Calculated properties

We ran HSE06 on the (010) surface of BaAg5Ga2 (space group Immm) (3.8 Å film) and found that its calculated VBM–CBM gap is 0.00 eV.
When a film with its surfaces parallel to the (110) planes of IrCoAl2 (ca. 10 Å thick, outermost aluminum exchanged for germanium) is calculated with HSE06, the calculated VBM–CBM gap is 0.00 eV.
We ran r2SCAN on MoW3Pt8 (space group Immm, orthorhombic) and found that its calculated VBM–CBM gap is 0.00 eV.
We ran rMS-RPBEl on the (100) LiCaBi surface (space group Pnma, orthorhombic) (thickness t = 7.7 Å) and found that its calculated VBM–CBM gap is 0.71 eV.
We ran HISS on the (100) LaRhNiGa2 surface (space group P4/nmm, tetragonal) (thickness t = 8.5 Å) and found that its calculated VBM–CBM gap is 0.00 eV.
We ran HSE12 on a film with its surfaces parallel to the (11-20) planes of CuIrS2 (thickness ≈ 14 Å, indices referred to the ordered cell, Ru substituted for the outermost Ir) and found that its calculated VBM–CBM gap is 0.00 eV.
When the (100) Pb4S3Se surface (space group Pmmn, orthorhombic) (thickness t = 4.2 Å) is calculated with WC, the calculated VBM–CBM gap is 1.67 eV.
We ran HSE12s on a (10-11) film of Mg8Ag6Sn (about 13 Å thick (on the ordered crystal's own axes), with Pd for the outermost Ag) and found that its calculated VBM–CBM gap is 0.00 eV.
When a film with its surfaces parallel to the (100) planes of EuZnSbF (ca. 8 Å thick, outermost antimony exchanged for arsenic) is calculated with PBEsol, the calculated VBM–CBM gap is 0.17 eV.
We ran HISS on CaGa4 (space group Fmmm, orthorhombic) and found that its calculated VBM–CBM gap is 0.00 eV.
We ran PBEsol on the (100) K2CuVSe4 surface (space group Fddd, orthorhombic) (thickness t = 5.5 Å) and found that its calculated VBM–CBM gap is 0.25 eV.
When β-PbO2 (space group P42/mnm, tetragonal) is calculated with PBEsol, the calculated VBM–CBM gap is 0.00 eV. As measured, it has an optical gap of 1.7 eV (β).
When the (010) surface of IrNi5 (space group Amm2) (6.4 Å film) is calculated with HSE06, the calculated VBM–CBM gap is 0.00 eV.
When a sheet of MgCd2Cl6 (space group C2/m) (2 layers) is calculated with HSE06+D3, the calculated VBM–CBM gap is 5.44 eV.
When the (001) Au2Cu surface (space group I4/mmm, tetragonal) (thickness t = 11.4 Å) is calculated with HSE06, the calculated VBM–CBM gap is 0.00 eV.
When MgZn4O5 (space group I4/mmm, tetragonal) is calculated with HSE06, the calculated VBM–CBM gap is 2.99 eV. In experiments on Zn0.8Mg0.2O (alloy, wurtzite, P63mc), the optical gap is 3.75 eV (film, 300 K, nominal composition, Mg fraction 0.1725 by EDX, Tauc plot of absorption).
We ran HSE12s on the (001) AgZn4 surface (space group C2/m, monoclinic) (thickness t = 5.5 Å) and found that its calculated VBM–CBM gap is 0.00 eV.
We ran HSE06 on the (010) Ag2Cu3In surface (space group Cm, monoclinic) (thickness t = 6.1 Å) and found that its calculated VBM–CBM gap is 0.00 eV.
We ran LDA on the (11-20) WC-type HfS surface (thickness t = 10.1 Å) and found that its calculated VBM–CBM gap is 0.00 eV.
We ran HISS on Sn4PtS9Se (space group Cm, monoclinic) and found that its calculated VBM–CBM gap is 2.39 eV.
We ran HSE12s on the (11-20) La6Co2Pd surface (space group P-31m, trigonal) (thickness t = 13.9 Å) and found that its calculated VBM–CBM gap is 0.00 eV.
We ran vdW-DF-cx on full-Heusler TiMn2Al (remark: doubtful) and found that its calculated VBM–CBM gap is 0.00 eV.
When Mg2Cd2Hg4Te3Se5 (space group I4mm, tetragonal) is calculated with r2SCAN, the calculated VBM–CBM gap is 0.00 eV.
When a (110) film of IrIn2 (about 9 Å thick) is calculated with HSE06, the calculated VBM–CBM gap is 0.00 eV.